cubic C (Fd-3m), Hg at a substitutional site, charge 0, spin 1, about C2v symmetry, nucleus: C with 4 C at 1.49 to 1.57 Å, 1.49 Å from the atom with the most spin, mean of 4 alike by hybrid DFT (HSE06) -> principal ¹³C hyperfine value (smallest in size) -8.54 MHz, principal ¹³C hyperfine value (middle in size) -10.1 MHz, principal ¹³C hyperfine value (largest in size) -11.0 MHz, core-polarization part of the isotropic ¹³C hyperfine coupling 0.70 MHz
zinc blende SiC, Ru at the Si position, 3C polytype, charge +1, spin 1/2, about D2d symmetry, nucleus: C with 4 Si at 1.88 to 1.89 Å, 4.75 Å from the atom with the most spin, mean of 4 alike by hybrid DFT (HSE06) -> principal ¹³C hyperfine value (smallest in size) 2.50 MHz, principal ¹³C hyperfine value (middle in size) 2.55 MHz, principal ¹³C hyperfine value (largest in size) 4.94 MHz, core-polarization part of the isotropic ¹³C hyperfine coupling -0.65 MHz